RbScZr₂O₂N₂ [P6₃mc] was studied in r²SCAN, where its average volume per atom equals 13.3 Å³ per atom.

MgZn₉In₂Te₁₂ [R3m] was studied in r²SCAN, where its average volume per atom equals 29.6 Å³ per atom.